Compound	System	Method	Remark	Result
hydroxylated monoclinic HfO2(001) slab carrying 7.6 bridging OH groups per square nanometer	band of the bend of OH bonded to two Hf (the highest in wavenumber of 3 such; one mode per cell) at the reacting site before the step O-H* + O-HfCl3* → (O)2HfCl2* + HCl (earlier: HfCl4 binds at O-H and loses Cl as HCl; one surface proton had also moved), computational cell 1.1 nm² in area	r²SCAN+rVV10	not checked against measurements	infrared intensity I⊥ (per cell, field perpendicular to the surface plane) 0.0 km/mol
Mg_4/Ge(100)-p(2×2), clean, asymmetric dimers	most favorable adsorption geometry found, cluster unreacted with the surface	r²SCAN+rVV10	this method missed its lab check; may include a change of the surface itself; an atom lies within the surface; the flat form isn't level	adatom detachment energy (one atom, final state an isolated adatom) 0.24 eV
C54-TiSi2(111) surface step SiH2I2(a) → SiH2I(a) + I(a) (Si-terminated, 4.4 CH3CH(CH3)O/nm² preadsorbed)	slab area 1.36 × 10⁻¹⁴ cm² per cell	harmonic transition-state theory on RPBE//rev-vdW-DF2	the surface itself rearranges; the layer rearranges into a higher form than its reference, and a lower one may exist; the layer has a lower arrangement that the search missed; counts from the reactant's rearranged layer; the top may be too high, as its layer is in a higher form than the reactant's; the search may have missed a lower arrangement of the layer; getting through the layer probably has a higher barrier; no saddle, and the path may rise further	log10 of the backward rate constant in site⁻¹ s⁻¹ at 300 °C and unit coverages 9.5
atomistic model 3 of SiO2 on the (001) surface of silicon	Si atom (bonded to 1 H at 1.48 Å and 3 Si at 2.31 to 2.33 Å; bonded to the added H; 2.1 Å into the Si from the interface) at a Si vacancy with added 3 H (charge 0; spin moment 1 μB; 3.3 Å into the Si from the interface) in a stack	HSE06 ΔSCF	atoms' shifts narrowly missed their lab check; one small model of the interface; the mean of any spin-split line; the frozen core made Si's shifts 12% too large in test molecules	Si 2p binding energy shift with respect to the same atom without the defect -0.04 eV